DFT results

PBE predicts that LaAlSi [No. 109] has a total magnetic moment per atom of 0.00 μB per atom.
r2SCAN gives Ca2RhN2 [No. 139] a total magnetic moment per atom of 0.00 μB per atom.
r2SCAN gives K2CoMnS4 [No. 13] a total magnetic moment per atom of 0.00 μB per atom.
PBE gives CuHS [No. 19] a total magnetic moment per atom of 0.00 μB per atom.
r2SCAN predicts that NaSi2O4(OH) [No. 7] has a total magnetic moment per atom of 0.00 μB per atom.
HSEsol gives In4SnTeBr4 [No. 87] a total magnetic moment per atom of 0.00 μB per atom.
r2SCAN predicts that BaPbCu4O6 [No. 20] has a total magnetic moment per atom of 0.00 μB per atom.
r2SCAN predicts that Ta4Ni2C3 [No. 123] has a total magnetic moment per atom of 0.03 μB per atom.
r2SCAN predicts that BaMg2TeO6 [No. 163] has a total magnetic moment per atom of 0.00 μB per atom.
PBE gives LiSr2Si3 [No. 69] a total magnetic moment per atom of 0.00 μB per atom.
r2SCAN predicts that ScUHf2N4 [No. 160] (remark: the magnetic order is undecided) has a total magnetic moment per atom of 0.27 μB per atom.
r2SCAN gives Dy2O3 [R-3] (remark: 4f moments left out) a total magnetic moment per atom of 0.00 μB per atom.
r2SCAN+rVV10 gives Tl2PdCl4F2 [No. 139] a total magnetic moment per atom of 0.00 μB per atom.
r2SCAN gives Li2BaF4 [I422] a total magnetic moment per atom of 0.00 μB per atom.
r2SCAN+U+rVV10 predicts that CrF2 [Pca21] has a total magnetic moment per atom of 1.33 μB per atom.
r2SCAN+D4 predicts that (S3Br3)(AsF6) [No. 1] has a total magnetic moment per atom of 0.00 μB per atom.
r2SCAN predicts that ZrPtGe [No. 216] has a total magnetic moment per atom of 0.00 μB per atom.
r2SCAN gives CsBiOF2 [C2/m] a total magnetic moment per atom of 0.00 μB per atom.
r2SCAN predicts that ordered Cs0.5K0.5O [No. 31] has a total magnetic moment per atom of 0.00 μB per atom.
PBE gives LiB2H7 [No. 9] a total magnetic moment per atom of 0.00 μB per atom.
HSEsol predicts that CsAuSb [No. 63] has a total magnetic moment per atom of 0.00 μB per atom.
PBE gives BaNd2ZnS5 [I4/mcm] (remark: 4f moments left out) a total magnetic moment per atom of 0.00 μB per atom.
HSE06 gives Rb3YCl6 [R-3c] a total magnetic moment per atom of 0.00 μB per atom.
r2SCAN+rVV10 gives CsC2N3 [P-62m] a total magnetic moment per atom of 0.00 μB per atom.
PBE predicts that TaFeAs [No. 62] has a total magnetic moment per atom of 0.00 μB per atom.
r2SCAN+U+rVV10 predicts that CaMnInO4 [No. 4] has a total magnetic moment per atom of 0.00 μB per atom.
r2SCAN predicts that MoGa4 [Im-3m] has a total magnetic moment per atom of 0.00 μB per atom.
r2SCAN+rVV10 gives Rb3PdF5 [No. 127] a total magnetic moment per atom of 0.00 μB per atom.
r2SCAN gives RbPbF3 [P213] a total magnetic moment per atom of 0.00 μB per atom.
r2SCAN predicts that RaBaF4 [R-3m] has a total magnetic moment per atom of 0.00 μB per atom.
r2SCAN gives GdBeSi [No. 194] a total magnetic moment per atom of 2.53 μB per atom.
r2SCAN+D4 gives HgCdAsBr [No. 51] a total magnetic moment per atom of 0.00 μB per atom.